Simulation summary

bare silicon (001) surface with a 2×1 reconstruction, band of the scissor of SiH2 bonded to Ge and Si (mixed with the scissor of SiH2 bonded to Si; one mode per cell) at the reacting site after the step Si2H6(g) → Si2H5* + H* (at the two atoms of one dimer (bare Si and bare Ge)), 2.4 nm² supercell by r²SCAN+rVV10 (remark: not checked against measurements; this method's intensities are noisy on Si and Ge, and weak ones by twofold or more; the product may have lower forms) → infrared intensity (per cell, field normal to the surface) 53 km/mol
pristine (0001) face of beta-Si3N4, band of the rock of CH3 bonded to N (mixed with the rock of CH3 bonded to C; twist of CH2 bonded to C and N; the highest in wavenumber of 3 such; one mode per cell) at the reacting site after the step Hf(NEtMe)4 → Hf(NEtMe)3* + NEtMe*, 1.5 nm² supercell by GGA-PBEsol (remark: not checked against measurements; the product may have lower forms) → infrared intensity (per cell, field normal to the surface) 1.7 km/mol
α-cristobalite SiO2(101) surface with 4.9 single silanol groups per nm², band of the bend of OH bonded to Hf and Si (the lower in wavenumber of 2 such; one mode per cell) at the reacting site before the step Hf-O-H* + ZrCl4 → Hf-O-ZrCl3* + HCl (earlier: HfCl4 binds at O-H and loses Cl as HCl, then H2O replaces the grafted group's Cl with OH, releasing HCl (three times)), 1.6 nm² supercell by GGA-PBEsol (remark: not checked against measurements; less sure, as it couples to atoms that were held) → infrared intensity (per cell, field normal to the surface) 21 km/mol
hydroxylated monoclinic HfO2(-111) with terminal and bridging OH densities of 2.3 and 2.3 nm⁻² respectively, band of the bend of OH bonded to two Hf (the 2nd highest in wavenumber of 5 such; one mode per cell) at the reacting site after the step O-H* + HfBr4 → O-HfBr3* + HBr, 1.3 nm² supercell by rev-vdW-DF2 (remark: not checked against measurements; the product may have lower forms) → infrared intensity (per cell, field normal to the surface) 13 km/mol
AlN(10-10) fully covered with Al–NH2 and N–H groups (one adsorbate per top-layer Al or N), band of the antisymmetric C-H stretch of CH3 bonded to C (6 modes per cell) at the reacting site after the step N-H* + Hf(NEtMe)4 → N-Hf(NEtMe)3* + HNEtMe, 0.9 nm² supercell by GGA-PBEsol (remark: not checked against measurements; the product may have lower forms) → infrared intensity (per cell, field normal to the surface) 20 km/mol
hydroxylated α-Al2O3(0001) surface with 15.3 bridging OH groups per nm², band of the O-Si stretch of SiH2 bonded to Cl and O (one mode per cell) at the reacting site after the step O-H* + SiH2Cl2 → O-SiH2Cl* + HCl, 1.4 nm² supercell by GGA-PBEsol (remark: not checked against measurements; the product may have lower forms) → infrared intensity (per cell, field normal to the surface) 66 km/mol